First-principles data

Task: estimate the rev-vdW-DF2 result for the TS geometry for migration of atomic oxygen into Ta(110) (1.6 O atoms/nm², between its most stable site up to 2.15 Å deep and that 2.15 to 4.3 Å deep).
Answer: height of O above the clean surface's top atoms -1.53 Å, distance from O to the nearest Ta 1.97 Å and Bader charge of O -1.29 e

Task: estimate the r2SCAN+rVV10 result for a C atom (in C6H18HfN3; bonded to 3 H and N; one of 6 alike) of the adsorbed product of the step Hf(NMe2)4 → Hf(NMe2)3* + NMe2* on pristine wurtzite ZnO(101̄0) (coverage 0.75 per nm²) (remark: the product may have lower forms).
Answer: bond length C-H 1.10 Å, bond length C-N 1.45 Å and height above the adsorbate-free surface's top heavy atom 3.6 Å

Task: estimate the r2SCAN with semicore states result for an In atom (bonded to 6 O at 2.11 to 2.28 Å) in amorphous In2O3 (defect-free, quenched sample 2) (remark: such values missed their lab check, which had only other elements; a learned potential made the glass).
Answer: quadrupole coupling C_Q of ¹¹⁵In 132 MHz

Task: estimate the r2SCAN+rVV10 result for an Al atom (in CH3Al; bonded to C, and to 3 O of the surface) of the adsorbed product of the step O-H* + O-AlMe2* → (O)2AlMe* + CH4 (earlier: AlMe3 monomer binds at O-H and loses Me as CH4) on hydroxylated α-Al₂O₃(0001) slab carrying 15.3 bridging OH groups per square nanometer of surface (coverage 0.73 per nm²) (remark: the product may have lower forms).
Answer: bond length Al-C 1.94 Å, shortest bond length Al-O (to the surface) 1.75 Å, longest bond length Al-O (to the surface) 1.87 Å and height above the adsorbate-free surface's top heavy atom 1.1 Å